We ran r²SCAN on Cr at the Σ5 (210)[001] symmetric tilt grain boundary in fcc Rh (substituting for Rh 3.7 Å from the boundary plane, one solute atom per 0.81 nm²) (remark: this method missed its lab check) and found that its segregation energy from a substitutional site in bulk Rh (negative if bound) is 0.02 eV. When interfacial Ta in the Rh(111)/N-TiN(111) coincidence interface (N-terminated TiN) (one solute atom per 1.00 nm², matched at 16:13 surface cells, rotated by 13.9°, TiN strained by -0.4% and -0.4%) is calculated with r²SCAN (remark: not checked against measurements; an idealized interface, with no sites tried inside the TiN), the segregation energy from a substitutional site in bulk Rh (negative if bound) (most stable site) is -0.96 eV.